Simulation summary

According to r²SCAN+rVV10, the etch step (*O)2HfF2 + HCl(g) → (*O)HfClF2···*OH (HCl adding across the Hf-O back bond; once the site has reacted with 1 HF; Hf in place of the reacting Si atom; the site also has a dative bond to *OH) on α-cristobalite SiO₂(101) surface with 4.9 single silanols/nm² (1.63 nm² surface cell) has a μ⊥(products adsorbed) − μ⊥(initial surface) per cell, positive toward the vacuum of -0.21 e Å. According to r²SCAN+rVV10, the etch step (*Ge)(*GeH)(*Si)Si(OH) + HF(g) → (*Ge)(*GeH)SiF(OH) + *SiH (HF breaking the Si-Si back bond) on (100)-oriented Si₀.₅Ge₀.₅ with every surface dimer passivated as Si–OH and Ge–H, on alternate sides of the dimer row (Si site, nearest neighbors before the step: O 1.66 Å, Si 2.36 Å, Ge 2.40 Å, Ge 2.47 Å, bond broken: 2.36 Å, cell area: 1.22 nm²) (remark: one random arrangement of the alloy) has a transition-state shift in the cell's outward dipole moment, referenced to the surface before the step of -0.10 e Å, a Hirshfeld charge at the saddle point on the F atom taking part in the reaction of -0.23 e, a Hirshfeld charge at the saddle point on the H atom taking part in the reaction of 0.00 e and a μ⊥(products adsorbed) − μ⊥(initial surface) per cell, positive toward the vacuum of -0.09 e Å. According to r²SCAN+rVV10, the etch step (*Si)SiH2(OH) + H(g) → *Si• + SiH3(OH)(g) (H• breaking the last Si-Si back bond) on slab of Si(111) whose top-layer atoms are each capped with one H (1.15 nm² surface cell) has an outward surface dipole change per cell from before to after the step, with any gas-phase product removed of 0.11 e Å. According to r²SCAN+rVV10, the etch step (*N)3SiF + HCl(g) → (*N)2SiClF + *NH (HCl breaking the Si-N back bond) on amorphous Si3N4 with 4.3 F and 4.3 NH per nm² (at the Si that starts bonded to F at 1.58, N at 1.73, N at 1.77 and N at 1.80 Å, whose 1.77 Å bond breaks, 1.16 nm² cell) (remark: its edge-sharing tetrahedra may be unusually reactive; one patch of a glass that a learned potential made; one site of one small amorphous model; the surface is metastable, as it has a lower form) has a μ⊥(products adsorbed) − μ⊥(initial surface) per cell, positive toward the vacuum of 0.08 e Å. According to r²SCAN+rVV10, the etch step (*Ge)GeF3 + HF(g) → *GeH + GeF4(g) (HF breaking the last Ge-Ge back bond; once the site has reacted with 2 F2) on F-terminated Ge(100)-(2×1) (one F per dimer atom) (1.28 nm² surface cell) (remark: may include the relief of strain in an etched pit) has an outward surface dipole change per cell from before to after the step, with any gas-phase product removed of 0.15 e Å. At the r²SCAN+rVV10 level, the etch step *TiBr2 + HBr(g) → *TiBr2-Br + H (on 1 O) (HBr splitting its H-Br bond; once the site has reacted with 2 HBr) on clean anatase TiO₂(101) surface (1.16 nm² surface cell) (remark: the reference surface relaxed to a lower form; the saddle covers only a later part of the step; the site starts with other ligands than the equation's) shows a transition-state shift in the cell's outward dipole moment, referenced to the surface before the step of 0.04 e Å.